According to vdW-DF2, NbMn8Ru3 intermetallic in P3m1 has a density of states within about 0.4 eV of the Fermi level of 1.181 states/eV per atom.

At the r²SCAN+rVV10 level, a substitutional tin impurity at the indium site (next to 3 Co, 3 Cu and 3 In) in CoCuIn2 intermetallic in P6/mmm (1 in 18) shows a density of states within about 0.4 eV of the Fermi level of 0.373 states/eV per atom, a spin polarisation near the Fermi level of -25.40 %, a net spin moment of the cell of 13.07 μB and a largest spin moment on one atom of 1.631 μB.

At the HSE06 level, a neutral rhodium-on-silver antisite defect in Rh2AgGa2 intermetallic in P4/mbm (30-atom cell) shows a density of states within about 0.4 eV of the Fermi level of 0.322 states/eV per atom.

At the HSE06 level, a neutral hafnium-on-tin antisite defect in HfZrSn intermetallic in Pnma (24-atom cell) shows a density of states within about 0.4 eV of the Fermi level of 0.602 states/eV per atom.